We ran DFT (r2SCAN) on an O atom (bonded to 2 In and 2 Zn; 3.00 Å from the defect) at an O vacancy holding one H (charge -1; as H on metal; the missing O was bonded to 1 Ga and 2 Zn; nearest metals Zn at 2.0 Å, Zn at 2.0 Å, Ga at 2.1 Å, In at 2.6 Å and Ga at 3.3 Å) in amorphous In-Ga-Zn oxide (In:Ga:Zn = 5:1:3) (remark: such values missed their lab check; a learned potential made the glass; metals trap two of the electrons, and in HSE06 such forms are almost never as stable as charge +1) and found that its quadrupole coupling C_Q of ¹⁷O is 2.51 MHz and its field-gradient asymmetry η is 0.52.
We ran DFT (r2SCAN) on H_i-O_i in beta-gallium(III) oxide (charge -1, C1 but nearly Cs symmetry, local vibrational mode: the 3rd highest of 5, a bend or wag of H across its bond to O) and found that its harmonic wavenumber is 1048 cm-1 and its harmonic wavenumber (¹⁸O in place of ¹⁶O at the defect's O) is 1046 cm-1.
When YRh2B2C in I4/mmm (r2SCAN structure) is calculated with hybrid DFT (HSE06), the ballistic conductance per area (across the (001) plane) is 0.493 ×10¹⁵ S/m², the ballistic conductance per area (across the (100) plane) is 0.506 ×10¹⁵ S/m², the ballistic conductance per area (across the (110) plane) is 0.533 ×10¹⁵ S/m², the ballistic conductance per area (across the (101) plane) is 0.499 ×10¹⁵ S/m² and the ballistic conductance per area (across the (111) plane) is 0.525 ×10¹⁵ S/m².
We ran optB88-vdW//rev-vdW-DF2 on SiClCH3(ads) on HfSi(210) (Si-term., b < c < a) (remark: the same calculation in rev-vdW-DF2 missed its lab check; some starts fell apart, so it may be short-lived) and found that its formation energy (against CH4(g), SiH4(g), HCl(g) and H2(g)) is -1.65 eV.
We ran r2SCAN+rVV10//rev-vdW-DF2 on SiH4 coadsorbed with acac on Rh(111) (acac preadsorbed at 1.9 nm⁻²) (1.57 nm² cell, acac: acetylacetonate) (remark: the same calculation in rev-vdW-DF2 missed its lab check on clean surfaces; an adsorbed state may be short-lived; it may split as it lands; the slab's lower magnetic state isn't used) and found that its adsorption energy (negative if bound) is -0.50 eV.
When one Y atom on a free-standing octahedral (1T) SnS2 monolayer missing one S atom from the upper face and a nearest S atom from the lower face is calculated with RPBE on r2SCAN+rVV10 geometries (remark: not checked against measurements), the barrier to pass through the sheet from its deepest site is 2.36 eV.
When an interstitial Rh atom in amorphous hydrogenated silicon nitride, a-SiN:H, containing 20 at.% H (charge +2 e, most stable site in each amorphous cell, cell-averaged) is calculated with DFT (r2SCAN) (remark: the glass is a bond-switching model; the guest binds to a flaw of the glass in some cells), the Bader charge of Rh is 0.33 e and the net spin moment is 1 μB.
When the gas-phase dissociation SiH3(StBu)⁺ → SiH2(StBu) + H⁺ is calculated with ωB97M-V//ωB97X-D3(BJ) (remark: not checked against measurements), the dissociation energy at 0 K is 8.63 eV.
When gaseous Y(OH) (name: hydroxoyttrium) is calculated with ωB97X-D3(BJ), the zero-point energy is 0.330 eV.
We ran r2SCAN+rVV10 on RuCp2 adsorbed on amorphous SiO2 with 4.1 Si-CH3 per nm² (molecular adsorption, coverage 0.69 nm⁻²) (remark: one small patch, and a learned potential made the glass) and found that its deformation energy of the surface is 0.02 eV, its deformation energy of the adsorbate is 0.00 eV, its interaction energy of the deformed adsorbate and surface is -0.54 eV and its nonlocal dispersion term of the adsorption energy is -0.36 eV.
When the gas-phase ligand exchange TaCl5 + Al(CH3)3 → Ta(CH3)Cl4 + Al(CH3)2Cl is calculated with ωB97M-V//ωB97X-D3(BJ) (remark: not checked against measurements), the reaction enthalpy at 298 K is -47.1 kJ/mol, the Gibbs energy of reaction at 100 °C and 1 bar is -53.6 kJ/mol, the Gibbs energy of reaction at 200 °C and 1 bar is -55.5 kJ/mol, the Gibbs energy of reaction at 300 °C and 1 bar is -57.5 kJ/mol and the Gibbs energy of reaction at 400 °C and 1 bar is -59.4 kJ/mol.
We ran RPBE ΔSCF on r2SCAN+rVV10 geometries on a C atom (in C8H24N4Ta; bonded to 3 H and N; one of 8 alike) of the adsorbed product of the step Ta(NMe2)5 → Ta(NMe2)4* + NMe2* on bare (110)-oriented molybdenum surface (surface coverage 0.89 nm⁻²) (remark: its lab check passed, but had no case like this; the product may have lower forms; the hole is probably overscreened in this small cell; a charge-transfer final state, so the main line may lie higher) and found that its core-level C 1s binding energy (from the Fermi level, calibrated to one measured line) is 286.46 eV.
We ran DFT (r2SCAN) on interstitial C next to interstitial H in C in Fd-3m (charge +1, Cs symmetry, local vibrational mode: the 3rd highest of 6 found about its light atoms, a bend or wag of H across its bond to C) and found that its share of the mode's kinetic energy (on the defect's H) is 0.51, its share of the mode's kinetic energy (on the defect's C) is 0.27, its share of the mode's kinetic energy (on a C 1.30 Å from the defect's C) is 0.20 and its angle of the motion from a ⟨100⟩ direction (for the defect's H) is 13 degrees.
We ran HSE06-D3(BJ)//r2SCAN+rVV10 with a CCSD(T) cluster correction on the etch step (*N)2(*NH)Si(SH) + H2O(g) → (*N)2(*NH)Si(OH) + H2S(g) (H2O replacing SH) on β-Si3N4(0001) slab capped with 6.0 NH2/nm² and 6.0 NH/nm² (lateral cell size: 1.50 nm²) (remark: not checked against measurements) and found that its adsorption energy before reaction (negative if bound) is -0.37 eV, its reaction energy (from the separated reactants to the separated products) is -0.63 eV, its reaction energy (from the separated reactants to the adsorbed products, before desorption) is -1.00 eV and its desorption energy of the gaseous product is 0.37 eV.
When an O atom (bonded to 2 In and 1 Ga; 3.20 Å from the defect) at an O vacancy holding one H (charge -1; as H on metal; the missing O was bonded to 2 Ga and 1 Zn; nearest metals Zn at 1.6 Å, Ga at 1.8 Å, Ga at 1.9 Å, Zn at 3.2 Å and In at 3.3 Å) in a-InGaZnO4 is calculated with LAK on r2SCAN geometries (remark: such values missed their lab check; a learned potential made the glass; it may ionize in a larger cell; metals trap two of the electrons, and in HSE06 such forms are almost never as stable as charge +1; the sign means little, as η is near 1), the quadrupole coupling C_Q of ¹⁷O is 3.53 MHz.
We ran hybrid DFT (HSE06) on an O atom (bonded to 2 Si at 1.62 Å with an angle of 123°; 5.8 Å into the amorphous SiO2 from the interface) in a stack of bilayer of a-SiO2 on top of a-InGaZnO4 (remark: one small model of the interface) and found that its intrinsic-atomic-orbital (IAO) charge of O (ground state) is -0.93 e.
We ran RPBE on B_Si in tungsten disilicide (WSi2) in No. 139 (remark: not checked against measurements) and found that its formation energy relative to that of B's most stable site (extreme W-rich limit, where a native defect costs no energy) is 0.00 eV, its formation energy relative to that of B's most stable site (extreme Si-rich limit, where a native defect costs no energy) is 0.01 eV and its formation energy relative to that of B's most stable site (chemical potentials midway between their two extremes) is 0.00 eV.
We ran r2SCAN-D4//ωB97X-D3(BJ) on the gas-phase dissociation CuCp(NH3) → Cu(NH3) + Cp (remark: not checked against measurements) and found that its bond dissociation energy at 0 K is 3.16 eV.
When the gas-phase reaction e + TeBr(NH2) → NH2⁺ + TeBr + 2e is calculated with r2SCAN-D4//ωB97X-D3(BJ) (remark: not checked against measurements), the thermochemical threshold energy at 0 K is 13.25 eV.
When the decomposition of adsorbed SiH2OC(CH3)(CHC(CH3)(O)) to adsorbed SiHOC(CH3)(CHC(CH3)(O)) and an adsorbed hydrogen atom on the silicon-terminated (011) surface of IrSi (indexed with b < a < c) is calculated with harmonic transition-state theory on r2SCAN+rVV10//rev-vdW-DF2 (remark: the same calculation in rev-vdW-DF2 missed its lab check on barriers), the log10 of the forward rate constant in s⁻¹ (200 °C) is 11.1, the log10 of the forward rate constant in s⁻¹ (300 °C) is 11.5, the log10 of the forward rate constant in s⁻¹ (400 °C) is 11.7 and the log10 of the backward rate constant in s⁻¹ (300 °C, per site at unit coverages) is 8.4.
When Zn/Hf co-substituted wurtzite GaN with cation-site fractions of 25% Zn and 25% Hf (relaxed lattice parameters and positions (zero stress), one Ga24Zn12Hf12N48 SQS, no configurational averaging) is calculated with DFT (r2SCAN) (remark: not checked against measurements), the lattice constant a is 3.311 Å and the lattice constant c is 5.229 Å.
We ran r2SCAN + harmonic transition-state theory on Si_2O≡Si dangling bond near the Si(001)/SiO2 interface (1.2 Å into the Si from interface 1, total charge 0, reaction: Si-H → bare Si + H in a nearby bond) (remark: one path at one site in one model; only H's modes are counted; no tunnelling; the same calculation in HSE06 missed its lab check) and found that its kinetic isotope effect on the forward rate, hydrogen over deuterium (at 125 °C) is 1.9, its kinetic isotope effect on the forward rate, hydrogen over deuterium (at 400 °C) is 1.6, its kinetic isotope effect on the reverse rate, hydrogen over deuterium (at 125 °C) is 1.7 and its kinetic isotope effect on the reverse rate, hydrogen over deuterium (at 400 °C) is 1.5.
When rutile TiO2 with 1 Ti replaced by Al and 1 interstitial hydrogen in a supercell of 8 formula units (RuO2-clamped (110) epitaxial film, most stable arrangement identified, space group P1, ideal rutile axis convention with a ≤ b) is calculated with PBEsol on r2SCAN+rVV10 geometries (remark: not checked against measurements), the mean Born effective charge of Al along a is 3.64 e, the mean Born effective charge of Al along b is 3.57 e, the mean Born effective charge of Al along c is 3.82 e, the mean Born effective charge of Ti along a is 5.87 e, the mean Born effective charge of Ti along b is 6.02 e and the mean Born effective charge of Ti along c is 6.55 e.
When a Zn atom (bonded to 4 O; 3.38 Å from the defect) at interstitial H (charge +1; as a hydroxyl; nearest metals Ga at 2.3 Å, Zn at 2.4 Å, Ga at 3.3 Å, Zn at 3.3 Å and Zn at 3.4 Å) in amorphous indium gallium zinc oxide with an atomic ratio of In:Ga:Zn = 1:3:2 is calculated with DFT (r2SCAN) (remark: not checked against measurements; a learned potential made the glass; without the cell's charged background, about 0.2 eV higher per unit of positive charge; with the core hole its sign may differ), the initial-state Zn 1s binding-energy shift (relative to its element's mean in the defect-free film) is 0.01 eV and the initial-state Zn 1s binding-energy shift (relative to the same atom without the defect) is -0.04 eV.
We ran PBE0-D3(BJ)//ωB97X-D3(BJ) on the gas-phase dissociative ionization e⁻ + Ir(acac)(chd) → Ir(acac)⁺ + chd + 2 e⁻ (acac: acetylacetonato, chd: 1,3-cyclohexadiene) (remark: not checked against measurements) and found that its thermochemical threshold energy at 0 K is 11.14 eV.
When a Zn atom (bonded to 4 O at 1.97 to 2.04 Å) in amorphous indium gallium zinc oxide with an atomic ratio of In:Ga:Zn = 1:1:4 (pristine, quenched model 3) is calculated with DFT (r2SCAN) (remark: such values missed their lab check; a learned potential made the glass; the sign means little, as η is near 1), the quadrupole coupling C_Q of ⁶⁷Zn is 11.4 MHz and the field-gradient asymmetry η is 0.98.
We ran ωB97M-V/SMD//B3LYP-D4 on the second transition state in the aqueous oxidation of the Ge-Si bond of Ge(SiH3)2F-SiH3 (a cluster model of SiGe) by HO2⁻ (3 further explicit waters, etchant at 1 mol/L, multistep oxidation; at this point: Ge-Si breaks) and found that its Ge-Si Wiberg bond order (bond to the leaving group) is 0.65, its intrinsic atomic orbital charge on the central Ge is 0.23 e and its intrinsic atomic orbital charge on the leaving Si is 0.74 e.
When a Hf atom (bonded to 1 H at 1.93 Å and 6 O at 1.96 to 2.42 Å; bonded to the added H; 1.4 Å into the amorphous HfO2 from the interface) at interstitial H (charge -1; 3.0 Å into the amorphous HfO2 from the interface) in a stack of bilayer of a-HfO2 on top of a-SiO2 is calculated with r2SCAN ΔSCF on HSE06 geometries (remark: atoms' shifts narrowly missed their lab check; one small model of the interface; the frozen core made Hf's shifts 21% too large in test molecules), the core-level Hf 4f binding-energy shift (relative to the mean line inside the amorphous HfO2 without the defect) is -0.35 eV.
We ran LDA on r2SCAN+rVV10 geometries on an interstitial O at the 180° domain wall on (010) in polar orthorhombic (Pca21) Hf0.5Zr0.5O2 (wall: locally Pbca with tetragonal pattern reversed and polar layers in register, cation order: alternating planes along c, charge: -2, defect position: (0, 0, 0.5) in nonpolar parent cell, wall area per defect: 53 Å²) (remark: not checked against measurements; the defect partly reverses its neighbours; the defect changes its form as the wall passes; a layer can be half reversed, so the wall's places are only nominal; the extra O can hold its layer partly reversed; uncorrected for its images' field, which can attract the wall) and found that its binding energy to the wall (positive if they attract) is 0.019 eV.
We ran vdW-DF2 on the O2 adsorption complex on clean Ru(0001) (coverage 0.99 per nm², reacted: split into 2 × O (on Ru), 1 O-O bond opened) (remark: the same calculation in r2SCAN+rVV10 missed its lab check; other products may be lower) and found that its reactive adsorption energy from the gas (negative if exothermic) is -5.58 eV.
We ran r2SCAN+rVV10 on an unsupported w-ZnO(10-10) film (P6_3mc, 6 cation layers) ((2×1) surface cell of 34 Å², 2 HCl adsorbed per side) (remark: not checked against measurements) and found that its surface stress along the cell's 6.46 Å edge (positive if tensile) is 1.74 N/m, its surface stress perpendicular to the cell's 6.46 Å edge (positive if tensile) is 0.32 N/m and its magnitude of the shear surface stress along the cell's 6.46 Å edge is 0.00 N/m.
When gas-phase SiCl2⁺ production via e⁻ + SiCl2(CO) → SiCl2⁺ + CO + 2e⁻ is calculated with r2SCAN-D4//ωB97X-D3(BJ) (remark: not checked against measurements), the thermochemical threshold energy at 0 K is 9.40 eV.